{"compound": "In3Ag8Sm5", "space_group": "Pm-3m", "method": "r2SCAN meta-GGA", "formation energy [eV per atom]": -0.32}
{"compound": "CsCu2VTe4", "space_group": "Pma2", "method": "r2SCAN meta-GGA", "formation energy [eV per atom]": -0.54}